rev-vdW-DF2//r2SCAN+rVV10 gives the reaction H(g) → H(surface) on InP (110) surface, bare before adsorption, with 10.9 × 10¹⁴ H atoms/cm² adsorbed (1.47 nm² cell) (remark: r2SCAN+rVV10 missed its lab check on metals; a rebuilt layer, which a real surface needn't reach) an average reaction energy from zero to this coverage of -2.48 eV.
r2SCAN+rVV10 predicts that the reaction H(surface) + HCl(g) → Cl(surface) + H2(g) on 4H-SiC(0001) with each top Si singly capped by H, 12.2 H per nm² of which are replaced by Cl (0.98 nm² cell) (remark: this method missed its lab check on metals; a rebuilt layer, which a real surface needn't reach; on the hexagonally stacked one of this polytype's two terraces) has an average reaction energy from zero to this coverage of -0.51 eV and a mean reaction energy between 9.2 nm⁻² and this coverage of 0.05 eV.
rev-vdW-DF2//r2SCAN+rVV10 predicts that the reaction HI(g) → I(surface) + 1/2 H2(g) on bare 2×2-reconstructed Si(111) containing adatoms and rest atoms, following iodine adsorption to 2.6 × 10¹⁴ cm⁻² (1.53 nm² cell) (remark: r2SCAN+rVV10 missed its lab check on metals; a rebuilt layer, which a real surface needn't reach) has an average reaction energy from zero to this coverage of -1.88 eV.
rev-vdW-DF2//r2SCAN+rVV10 gives the reaction HBr(g) → Br(surface) + 1/2 H2(g) on initially clean Al(100) after adsorption of 0.8 Br atoms per nm² (1.27 nm² cell) (remark: r2SCAN+rVV10 missed its lab check) an average reaction energy from zero to this coverage of -1.31 eV.
rev-vdW-DF2//r2SCAN+rVV10 predicts that the reaction O(g) → O(surface) on GaAs (110) surface, bare before adsorption, with 2.2 × 10¹⁴ O atoms/cm² adsorbed (1.35 nm² cell) (remark: r2SCAN+rVV10 missed its lab check on metals; a rebuilt layer, which a real surface needn't reach) has an average reaction energy from zero to this coverage of -5.60 eV.
HSE06//r2SCAN+rVV10 predicts that the reaction O(surface) + H2S(g) → S(surface) + H2O(g) on initially bare tetragonal SrTiO3(001), TiO2-ended, after replacing 7.4 O per nm² by S (1.21 nm² cell) (remark: not checked against measurements; a rebuilt layer, which a real surface needn't reach) has an average reaction energy from zero to this coverage of 0.03 eV and a mean reaction energy between 5.0 nm⁻² and this coverage of 0.49 eV.
r2SCAN+rVV10 predicts that the reaction 1/2 Br2(g) → Br(surface) on initially bare Rh(111), after adsorbing 5.4 Br per nm² (0.75 nm² cell) (remark: this method missed its lab check; r2SCAN+rVV10's magnetism here may be an artefact) has an average reaction energy from zero to this coverage of -2.38 eV and a mean reaction energy between 4.0 nm⁻² and this coverage of -2.29 eV.
r2SCAN+rVV10 predicts that the reaction 1/2 Br2(g) → Br(surface) on reconstructed clean C54-TiSi2(001) after adsorption of 7.7 Br per nm² (1.57 nm² cell) (remark: not checked against measurements; a rebuilt layer, which a real surface needn't reach) has an average reaction energy from zero to this coverage of -2.12 eV and a mean reaction energy between 5.1 nm⁻² and this coverage of -1.37 eV.